crystal	system	method	remark	initial-state contribution to the In 1s binding energy shift from the average over In atoms in the defect-free film [eV]	initial-state indium 1s core-electron binding energy minus that of the same atom without the defect [eV]
amorphous In-Zn-O with In:Zn = 5:1	In atom (bonded to 6 O; 3.89 Å from the defect) at an O vacancy holding one H (charge +1; as H on metal; the missing O was bonded to 3 In; nearest metals In at 1.9 Å, In at 2.0 Å, In at 2.1 Å, In at 3.6 Å and In at 3.7 Å)	r2SCAN meta-GGA	not checked against measurements; a learned potential made the glass; without the cell's charged background, about 0.2 eV higher per unit of positive charge; with the core hole its sign may differ	-0.15	-0.05
amorphous In-Ga-O with In:Ga = 2:1	In atom (bonded to 5 O and 1 H; to 6 O without the defect; 2.06 Å from the defect) at an O vacancy holding one H (charge +1; as H on metal; the missing O was bonded to 2 In and 1 Ga; nearest metals Ga at 1.9 Å, In at 2.1 Å, In at 2.2 Å, In at 3.4 Å and In at 3.6 Å)	r2SCAN meta-GGA	not checked against measurements; a learned potential made the glass; without the cell's charged background, about 0.2 eV higher per unit of positive charge; with the core hole its sign may differ	0.65	0.57
amorphous In-Zn oxide (In:Zn = 2:1)	In atom (bonded to 5 O; 3.66 Å from the defect) at an O vacancy (charge 0; the missing O was bonded to 3 In and 1 Zn; nearest metals In at 1.6 Å, In at 2.1 Å, In at 2.4 Å, Zn at 2.7 Å and In at 3.7 Å)	r2SCAN meta-GGA	not checked against measurements; a learned potential made the glass; it may ionize in a larger cell; with the core hole its sign may differ	-0.19	0.02
amorphous In2O3	In atom (bonded to 6 O; 3.95 Å from the defect) at an O vacancy with one H 2.6 Å away (charge -1; as H on metal; the missing O was bonded to 4 In; the metals nearest to the vacant site are In at 1.8 Å, In at 2.1 Å, In at 2.3 Å, In at 3.0 Å and In at 3.9 Å)	r2SCAN meta-GGA	not checked against measurements; a learned potential made the glass; it may ionize in a larger cell; metals trap two of the electrons, and in HSE06 such forms are almost never as stable as charge +1; without the cell's charged background, about 0.2 eV higher per unit of positive charge; with the core hole its sign may differ	-0.49	0.08
amorphous In-Ga oxide (In:Ga = 1:1)	In atom (bonded to 6 O; to 5 O without the defect; 2.91 Å from the defect) at interstitial H (charge -1; as a hydroxyl; nearest metals Ga at 2.6 Å, In at 2.7 Å, In at 2.9 Å, In at 2.9 Å and Ga at 2.9 Å)	r2SCAN meta-GGA	not checked against measurements; a learned potential made the glass; metals trap two of the electrons, and in HSE06 such forms are almost never as stable as charge +1; without the cell's charged background, about 0.2 eV higher per unit of positive charge; with the core hole its sign may differ	0.42	0.18
amorphous phase of In-Ga-Zn-O with 5:1:3 cation stoichiometry	In atom (with a share of the trapped electrons; neighbours O at 2.09, 2.17, 2.28 and 2.35 Å; nearest metal In at 2.76 Å; 1.84 Å from the defect) at an O vacancy with one H 2.4 Å away (charge -1; as H on metal; the missing O was bonded to 2 In, 1 Ga and 1 Zn; the metals nearest to the vacant site are In at 1.5 Å, In at 1.8 Å, Zn at 2.6 Å, Ga at 2.9 Å and Zn at 3.7 Å)	r2SCAN meta-GGA	not checked against measurements; a learned potential made the glass; it may ionize in a larger cell; metals trap two of the electrons, and in HSE06 such forms are almost never as stable as charge +1; without the cell's charged background, about 0.2 eV higher per unit of positive charge; with the core hole its sign may differ	-0.01	0.13
amorphous In-Zn-O with In:Zn = 1:5	In atom (bonded to 5 O; 3.81 Å from the defect) at an O vacancy with one H 2.2 Å away (charge -1; as H on metal; the missing O was bonded to 4 Zn; the metals nearest to the vacant site are Zn at 1.6 Å, Zn at 1.6 Å, Zn at 1.9 Å, Zn at 2.3 Å and Zn at 3.4 Å)	r2SCAN meta-GGA	not checked against measurements; a learned potential made the glass; it may ionize in a larger cell; metals trap two of the electrons, and in HSE06 such forms are almost never as stable as charge +1; without the cell's charged background, about 0.2 eV higher per unit of positive charge; with the core hole its sign may differ	0.02	-0.01
amorphous phase of In-Ga-Zn-O with 5:1:6 cation stoichiometry	In atom (bonded to 5 O; 3.94 Å from the defect) at an O vacancy holding two H (charge +2; as one H on metal and a hydroxyl; the missing O was bonded to 4 Zn; nearest metals Zn at 1.9 Å, Zn at 1.9 Å, Zn at 2.0 Å, Zn at 2.0 Å and Ga at 3.6 Å)	r2SCAN meta-GGA	not checked against measurements; a learned potential made the glass; without the cell's charged background, about 0.2 eV higher per unit of positive charge; with the core hole its sign may differ	0.47	0.04
amorphous In-Zn-O with In:Zn = 1:2	In atom (bonded to 5 O; 3.37 Å from the defect) at interstitial H (charge +1; as a hydroxyl; nearest metals Zn at 2.5 Å, Zn at 2.5 Å, Zn at 2.7 Å, Zn at 2.7 Å and In at 2.8 Å)	r2SCAN meta-GGA	not checked against measurements; a learned potential made the glass; without the cell's charged background, about 0.2 eV higher per unit of positive charge; with the core hole its sign may differ	0.27	0.04
amorphous phase of In-Ga-Zn-O with 2:3:1 cation stoichiometry	In atom (bonded to 6 O; to 5 O without the defect; 3.56 Å from the defect) at an O vacancy with one H 3.4 Å away (charge -1; as H on metal; the missing O was bonded to 2 In, 1 Ga and 1 Zn; the metals nearest to the vacant site are In at 1.5 Å, In at 1.8 Å, In at 2.6 Å, In at 2.8 Å and Ga at 3.4 Å)	r2SCAN meta-GGA	not checked against measurements; a learned potential made the glass; metals trap two of the electrons, and in HSE06 such forms are almost never as stable as charge +1; without the cell's charged background, about 0.2 eV higher per unit of positive charge; with the core hole its sign may differ	-0.03	0.01
amorphous phase of In-Ga-Zn-O with 3:2:1 cation stoichiometry	In atom (bonded to 6 O; to 5 O without the defect; 2.59 Å from the defect) at interstitial H (charge -1; as a hydroxyl; nearest metals In at 2.5 Å, In at 2.6 Å, Ga at 2.6 Å, In at 2.6 Å and In at 2.8 Å)	r2SCAN meta-GGA	not checked against measurements; a learned potential made the glass; it may ionize in a larger cell; metals trap two of the electrons, and in HSE06 such forms are almost never as stable as charge +1; without the cell's charged background, about 0.2 eV higher per unit of positive charge; with the core hole its sign may differ	-0.38	-0.57
amorphous In-Zn-O with In:Zn = 1:3	In atom (bonded to 5 O; 3.70 Å from the defect) at an O vacancy with one H 3.5 Å away (charge -1; as H on metal; the missing O was bonded to 1 In and 3 Zn; the metals nearest to the vacant site are Zn at 1.5 Å, Zn at 2.0 Å, Zn at 2.1 Å, In at 2.1 Å and In at 3.5 Å)	r2SCAN meta-GGA	not checked against measurements; a learned potential made the glass; it may ionize in a larger cell; metals trap two of the electrons, and in HSE06 such forms are almost never as stable as charge +1; without the cell's charged background, about 0.2 eV higher per unit of positive charge; with the core hole its sign may differ	0.28	-0.15
amorphous phase of In-Ga-Zn-O with 2:1:3 cation stoichiometry	In atom (bonded to 4 O; 3.70 Å from the defect) at an O vacancy holding one H (charge -1; as H on metal; the missing O was bonded to 3 In; nearest metals In at 2.1 Å, In at 2.6 Å, In at 2.6 Å, Ga at 2.6 Å and Ga at 3.1 Å)	r2SCAN meta-GGA	not checked against measurements; a learned potential made the glass; the structure isn't a minimum in HSE06; it may ionize in a larger cell; metals trap two of the electrons, and in HSE06 such forms are almost never as stable as charge +1; without the cell's charged background, about 0.2 eV higher per unit of positive charge; with the core hole its sign may differ	0.05	-0.01
amorphous phase of In-Ga-Zn-O with 3:1:2 cation stoichiometry	In atom (bonded to 6 O; 3.82 Å from the defect) at an O vacancy (charge 0; the missing O was bonded to 1 In and 2 Zn; nearest metals Zn at 1.7 Å, Zn at 1.8 Å, In at 1.8 Å, In at 3.2 Å and Ga at 3.5 Å)	r2SCAN meta-GGA	not checked against measurements; a learned potential made the glass; with the core hole its sign may differ	-0.05	-0.12
a-InGaZnO4 (low density, 5.24 g/cc)	In atom (bonded to 5 O; 3.89 Å from the defect) at an O vacancy (charge +2; the missing O was bonded to 1 In and 2 Ga; nearest metals Ga at 2.0 Å, In at 2.6 Å, Zn at 2.8 Å, Ga at 2.8 Å and Ga at 3.2 Å)	r2SCAN meta-GGA	not checked against measurements; a learned potential made the glass; includes a lasting rearrangement of the glass; without the cell's charged background, about 0.2 eV higher per unit of positive charge; with the core hole its sign may differ	-0.27	0.01
amorphous phase of In-Ga-Zn-O with 10:1:1 cation stoichiometry	In atom (bonded to 6 O; 3.37 Å from the defect) at two interstitial H from a split H2 (charge 0; as one H on metal and a hydroxyl; the metals nearest to either H are In at 1.9 Å, In at 2.0 Å, In at 2.5 Å, In at 2.6 Å and In at 2.7 Å)	r2SCAN meta-GGA	not checked against measurements; a learned potential made the glass; with the core hole its sign may differ	0.10	0.05
amorphous In-Ga-Zn oxide (In:Ga:Zn = 3:1:1)	In atom (bonded to 5 O; 3.70 Å from the defect) at an O vacancy holding one H (charge +1; as H on metal; the missing O was bonded to 2 In and 2 Zn; nearest metals Zn at 1.9 Å, Zn at 1.9 Å, In at 2.1 Å, In at 2.5 Å and Zn at 3.7 Å)	r2SCAN meta-GGA	not checked against measurements; a learned potential made the glass; without the cell's charged background, about 0.2 eV higher per unit of positive charge; with the core hole its sign may differ	-0.09	0.05
amorphous In-Ga-O with In:Ga = 1:5	In atom (bonded to 5 O; 3.72 Å from the defect) at an O vacancy holding one H (charge +1; as H on metal; the missing O was bonded to 3 Ga; nearest metals Ga at 2.0 Å, Ga at 2.1 Å, Ga at 2.2 Å, In at 3.5 Å and In at 3.7 Å)	r2SCAN meta-GGA	not checked against measurements; a learned potential made the glass; without the cell's charged background, about 0.2 eV higher per unit of positive charge; with the core hole its sign may differ	0.17	0.01
amorphous In-Ga-Zn oxide (In:Ga:Zn = 2:1:2)	In atom (bonded to 5 O; to 6 O without the defect; 3.95 Å from the defect) at an O vacancy holding one H (charge +1; as H on metal; the missing O was bonded to 2 Ga and 1 Zn; nearest metals Ga at 1.7 Å, Zn at 2.1 Å, Ga at 2.8 Å, Zn at 2.9 Å and In at 3.4 Å)	r2SCAN meta-GGA	not checked against measurements; a learned potential made the glass; includes a lasting rearrangement of the glass; without the cell's charged background, about 0.2 eV higher per unit of positive charge; with the core hole its sign may differ	0.29	0.41
amorphous phase of In-Ga-Zn-O with 1:2:1 cation stoichiometry	In atom (bonded to 6 O; 2.70 Å from the defect) at interstitial H (charge +1; as a hydroxyl; nearest metals Ga at 2.3 Å, Ga at 2.6 Å, In at 2.7 Å, Ga at 2.8 Å and In at 3.0 Å)	r2SCAN meta-GGA	not checked against measurements; a learned potential made the glass; without the cell's charged background, about 0.2 eV higher per unit of positive charge; with the core hole its sign may differ	0.01	0.32
amorphous In-Zn oxide (In:Zn = 1:1)	In atom (neighbours O at 2.08, 2.08, 2.09 and 2.15 Å; nearest metal Zn at 3.27 Å; 1.75 Å from the defect) at an O vacancy (charge +2; the missing O was bonded to 4 In; nearest metals In at 1.7 Å, In at 2.5 Å, In at 2.7 Å, In at 2.7 Å and Zn at 3.5 Å)	r2SCAN meta-GGA	not checked against measurements; a learned potential made the glass; the structure isn't a minimum in HSE06; without the cell's charged background, about 0.2 eV higher per unit of positive charge; with the core hole its sign may differ	0.55	0.56
amorphous In-Ga-O with In:Ga = 3:1	In atom (neighbours O at 2.07, 2.15, 2.19, 2.29 and 2.32 Å; H at 1.86 Å; nearest metal In at 3.13 Å; 1.86 Å from the defect) at an O vacancy with one H 3.2 Å away (charge -1; as H on metal; the missing O was bonded to 4 In; the metals nearest to the vacant site are In at 1.8 Å, In at 1.8 Å, In at 2.4 Å, In at 3.8 Å and In at 3.8 Å)	r2SCAN meta-GGA	not checked against measurements; a learned potential made the glass; metals trap two of the electrons, and in HSE06 such forms are almost never as stable as charge +1; without the cell's charged background, about 0.2 eV higher per unit of positive charge; with the core hole its sign may differ	-0.19	-0.37
amorphous phase of In-Ga-Zn-O with 4:1:1 cation stoichiometry	In atom (bonded to 6 O; 3.83 Å from the defect) at an O vacancy holding one H (charge +1; as H on metal; the missing O was bonded to 2 In, 1 Ga and 1 Zn; nearest metals Ga at 1.9 Å, In at 2.3 Å, Zn at 2.5 Å, In at 2.7 Å and In at 3.9 Å)	r2SCAN meta-GGA	not checked against measurements; a learned potential made the glass; without the cell's charged background, about 0.2 eV higher per unit of positive charge; with the core hole its sign may differ	-0.35	0.09
amorphous phase of In-Ga-Zn-O with 1:3:6 cation stoichiometry	In atom (bonded to 5 O; 3.50 Å from the defect) at an O vacancy (charge +2; the missing O was bonded to 1 Ga and 3 Zn; nearest metals Zn at 2.0 Å, Zn at 2.5 Å, Zn at 2.8 Å, Zn at 2.8 Å and Ga at 3.0 Å)	r2SCAN meta-GGA	not checked against measurements; a learned potential made the glass; includes a lasting rearrangement of the glass; without the cell's charged background, about 0.2 eV higher per unit of positive charge; with the core hole its sign may differ	0.21	-0.17